bulk solid ZrF₄ in C2/c, etch reaction ZrF4(s) + 3 C2H6(g) → ZrF(C2H5)3(g) + 3 HF(g)
functional: HSE06-D3(BJ)//r²SCAN+rVV10
remark: only r2SCAN+rVV10 has a lab check's verdict
total reaction energy per atom removed: 9.57 eV

amorphous Ga-Zn oxide (Ga:Zn = 1:5), O atom (neighbours Ga at 1.86 Å (which has 3 O), Zn at 1.98 Å (4 O), Zn at 2.14 Å (4 O), Zn at 2.22 Å (4 O); 2.78 Å from the defect) at an O vacancy (charge +1; the missing O was bonded to 1 Ga and 2 Zn; nearest metals Ga at 1.7 Å, Zn at 1.9 Å, Zn at 2.3 Å, Zn at 3.3 Å and Zn at 3.6 Å)
functional: LAK on r²SCAN geometries
remark: a learned potential made the glass; the structure isn't a minimum in HSE06; this form is never the stable one in HSE06
s contribution to the local spin moment in the PAW sphere: 0.004 electrons
p-projected spin density integrated over the atomic PAW sphere: 0.062 electrons

pristine Cu(100), ordered monolayer of the phosphonic acid C8H19O3P (R-PO(OH)2 → RPO3H* + ½ H2, R = octyl), 3.94 molecules/nm², 1 per cell
functional: r²SCAN+rVV10 on rev-vdW-DF2 geometries
remark: not checked against measurements
ΔE_rxn per molecule (vs uncoated surface + gas, negative if favourable): -2.50 eV
φ (uncoated substrate): 4.69 eV

the gas-phase reaction TaF2Cl3 → TaFCl3 + F
functional: a collision-limit estimate on r²SCAN-D4//PBE0-D3(BJ)
remark: not checked against measurements
common logarithm of an upper bound on the high-pressure-limit rate constant in s⁻¹ at 200 °C: -42.4
common logarithm of an upper bound on the high-pressure-limit rate constant in s⁻¹ at 300 °C: -31.8
common logarithm of an upper bound on the high-pressure-limit rate constant in s⁻¹ at 400 °C: -24.4

a-SiO₂ on a-InGaZnO₄, In atom (bonded to 5 O at 1.98 to 2.24 Å; 0.2 Å into the amorphous SiO2 from the interface) in a stack
functional: DFT-HSE06
remark: one small model of the interface
ground-state intrinsic atomic orbital charge q_IAO of In: 1.30 e

adsorbed SiF on the Ru/Si-terminated (110) surface of CsCl-type RuSi, slab cell with a surface area of 0.97 nm²
functional: r²SCAN+rVV10//rev-vdW-DF2
remark: not checked against measurements; the surface itself rearranges; at best metastable in rev-vdW-DF2; a forced packing, past saturation
mean formation energy per adsorbate at 15.4 per nm², referenced to HF(g), SiH₄(g) and H₂(g): -0.99 eV

monoclinic HfO2 in P21/c, interstitial H next to interstitial H, net spin 1 μB at charge -1 and 0 μB at charge -2, in a metastable form at charge -1
functional: DFT-HSE06
remark: one charge is never the lowest (negative U); it has rearranged away from the named sites; the pair isn't bound at some charges; the host also self-traps holes; such energies were too low in their lab check
vertical optical emission energy, defect to valence band, charge -2 before capture: 1.27 eV
vertical photoionisation energy for hole release from charge state -1: 4.82 eV

OH-terminated amorphous Al₂O₃ (7.2 OH nm⁻²), reaction MoCl5 → MoCl4* + Cl* at a full inhibitor layer of aniline (bound by aniline + OH* → C6H6N* + H2O; 4.5 per nm²), 1.11 nm² supercell, gas pressure 10 Pa
functional: transition-state theory on r²SCAN+rVV10
remark: not checked against measurements; a structure isn't fully relaxed; from a constrained structure, not a true saddle; one patch of a glass that a learned potential made; the final products' energy is unknown; the slab has a lower form; with estimated vibrations
log10 of the net rate per site in s⁻¹ at 250 °C, ignoring competing reactions: -31.3
log10 of the net rate per site in s⁻¹ at 400 °C, ignoring competing reactions: -24.9
log10 of the net rate per site in s⁻¹ at 550 °C, ignoring competing reactions: -20.8